{"compound": "amorphous Si0.65Al0.23B0.12OxNy (N/(N+O) = 0.65)", "method": "DFT (r2SCAN)", "remark": "a learned potential made the glass", "static relative permittivity εr": 7.64}
{"compound": "amorphous Zn0.42In0.35Sn0.23O1.405", "method": "r2SCAN+rVV10", "remark": "a learned potential made the glass", "material density [g/cm3]": 6.390, "Young modulus [GPa]": 107, "average coordination number of the cations": 5.14, "average bond length [Å]": 2.080, "formation energy per atom [eV atom⁻¹]": -1.69}
{"compound": "amorphous Al0.63Si0.37OxNy (N/(N+O) = 0.32)", "method": "r2SCAN with HSE06's shift", "remark": "a learned potential made the glass", "calculated Tauc gap [eV]": 5.07, "RI at 633 nm": 1.765}
{"compound": "amorphous Al0.38Hf0.33Si0.29OxNy (N/(N+O) = 0.32)", "method": "r2SCAN with HSE06's shift", "remark": "a learned potential made the glass", "calculated Tauc gap [eV]": 4.33, "RI at 633 nm": 1.953}
{"compound": "amorphous Si71P18Y11 oxide", "method": "r2SCAN with HSE06's shift", "remark": "a learned potential made the glass", "calculated Tauc gap [eV]": 7.09, "RI at 633 nm": 1.537}
{"compound": "amorphous Ga0.47In0.29Sn0.24O1.62", "method": "r2SCAN with HSE06's shift", "remark": "a learned potential made the glass", "RI at 633 nm": 2.013}
{"compound": "amorphous Si0.55P0.3Zr0.15O2.15", "method": "DFT (r2SCAN)", "remark": "a learned potential made the glass", "static relative permittivity εr": 5.52}
{"compound": "amorphous Sb55Ge9Se28Te8", "method": "r2SCAN with HSE06's shift", "remark": "a learned potential made the glass; this method failed a lab check: Tauc gap, between like materials", "calculated Tauc gap [eV]": 0.484}
{"compound": "amorphous Y0.68Zr0.18Ta0.14O1.73", "method": "DFT (r2SCAN)", "remark": "a learned potential made the glass", "static relative permittivity εr": 18.5}
{"compound": "amorphous Zr0.39Hf0.37Al0.24O1.88", "method": "r2SCAN+rVV10", "remark": "a learned potential made the glass", "material density [g/cm3]": 6.707, "Young modulus [GPa]": 143, "average coordination number of the cations": 6.13, "average bond length [Å]": 2.066, "formation energy per atom [eV atom⁻¹]": -3.59}
{"compound": "amorphous As31Se56Si13", "method": "r2SCAN+rVV10", "remark": "a learned potential made the glass", "material density [g/cm3]": 3.955, "Young modulus [GPa]": 13.1, "mean number of nearest neighbours": 2.57, "average bond length [Å]": 2.380, "formation energy per atom [eV atom⁻¹]": -0.175}
{"compound": "amorphous In18Te52S30", "method": "r2SCAN+rVV10", "remark": "a learned potential made the glass", "material density [g/cm3]": 5.182, "Young modulus [GPa]": 25.6, "mean number of nearest neighbours": 2.94, "average bond length [Å]": 2.686, "formation energy per atom [eV atom⁻¹]": -0.188}
{"compound": "amorphous Si0.71Ge0.21Al0.08O1.96", "method": "DFT (r2SCAN)", "remark": "a learned potential made the glass", "static relative permittivity εr": 4.18}
{"compound": "amorphous In0.48Sn0.26Ga0.13Zn0.13O1.565", "method": "r2SCAN+rVV10", "remark": "a learned potential made the glass", "material density [g/cm3]": 6.499, "Young modulus [GPa]": 115, "average coordination number of the cations": 5.46, "average bond length [Å]": 2.092, "formation energy per atom [eV atom⁻¹]": -1.77}
{"compound": "amorphous As46Ge21Se33", "method": "r2SCAN with HSE06's shift", "remark": "a learned potential made the glass; this method failed a lab check: Tauc gap, between like materials", "calculated Tauc gap [eV]": 1.14}
{"compound": "amorphous Hf0.79Nb0.21O2.105", "method": "r2SCAN with HSE06's shift", "remark": "a learned potential made the glass", "calculated Tauc gap [eV]": 4.48, "RI at 633 nm": 2.122}
{"compound": "amorphous B0.62Al0.33Si0.05O1.525", "method": "r2SCAN with HSE06's shift", "remark": "a learned potential made the glass", "calculated Tauc gap [eV]": 7.13, "RI at 633 nm": 1.519}
{"compound": "amorphous Al0.57Sr0.23Si0.12Na0.08O1.365", "method": "DFT (r2SCAN)", "remark": "a learned potential made the glass", "static relative permittivity εr": 8.54}
{"compound": "amorphous Si0.44Ti0.3Nb0.26O2.13", "method": "DFT (r2SCAN)", "remark": "a learned potential made the glass", "static relative permittivity εr": 11.0}
{"compound": "amorphous As30Te49Se21", "method": "r2SCAN with HSE06's shift", "remark": "a learned potential made the glass", "RI at 1550 nm": 4.048}
{"compound": "amorphous Al16Co64P20", "method": "DFT (r2SCAN)", "remark": "a learned potential made the glass", "material density [g/cm3]": 7.086, "mean number of nearest neighbours": 11.9, "average bond length [Å]": 2.508, "formation energy per atom [eV atom⁻¹]": -0.228}
{"compound": "amorphous Al2O3/Nb2O5-doped HfO2 (9.1 mol% Al2O3 and 5.1 mol% Nb2O5)", "method": "DFT (r2SCAN)", "remark": "a learned potential made the glass", "static relative permittivity εr": 17.0}
{"compound": "amorphous Si67Sr24B9 oxynitride with 20% N", "method": "r2SCAN with HSE06's shift", "remark": "a learned potential made the glass", "calculated Tauc gap [eV]": 5.39, "RI at 633 nm": 1.643}
{"compound": "amorphous Zr0.77Al0.23O1.885", "method": "DFT (r2SCAN)", "remark": "a learned potential made the glass", "static relative permittivity εr": 19.8}